Crystal & Case & Theory & Remark & ΔΦ$_{Bn}$ (top interface, vs. stoichiometric interface) [eV] \\
\hline
a shorted capacitor of polar (Pca21) Hf0.5Zr0.5O2 (111) between Rh(111) electrodes & 6 cation planes thick, ordered alloy, fcc Rh strained to fit the film, abrupt single-domain model, polarization counted from cubic fluorite, with 1/2 N added for each outermost cation at its top interface, polarized toward the top interface & TASK on r²SCAN+rVV10 geometries & not checked against measurements & 0.22 \\
polar orthorhombic Hf$_{0.5}$Zr$_{0.5}$O$_{2}$(111) thin film (space group Pca2_1) with platinum (111) top and bottom electrodes shorted together & 6 cation planes thick, ordered alloy, fcc Pt strained to fit the film, abrupt single-domain model, polarization counted from cubic fluorite, with La in place of all the outermost cations and 1/2 O removed for each outermost cation at its top interface, polarized toward the top interface & LDA on r²SCAN+rVV10 geometries & not checked against measurements; an electrode reconstructed; an electrode reconstructed in the reference capacitor & 0.54 \\
MFM capacitor at V = 0 (film: Pca21 Hf$_{0.5}$Zr$_{0.5}$O$_{2}$ (001), both electrodes: Mo (110)) & d = 8 cation planes, ordered, bcc Mo strained to the film, ideal abrupt interfaces, one domain, P counted from cubic fluorite, top interface with V in place of all outermost cations and 1/2 extra O per outermost cation, polarized away from the top interface & r²SCAN+rVV10 & not checked against measurements; sensitive to spin & 0.62 \\